First-principles data

## BiCa2InO6 [R-3]
r²SCANh results
cell volume per atom: 13.5 Å³ per atom

## CdH3I2N [R3m]
optB86b-vdW results
cell volume per atom: 24.4 Å³ per atom

## Cu4MnP2 [P42/mnm]
r²SCAN+rVV10 results
cell volume per atom: 13.2 Å³ per atom

## Ra2FeWO6 [I4/mmm]
DFT-r2SCAN results
cell volume per atom: 14.2 Å³ per atom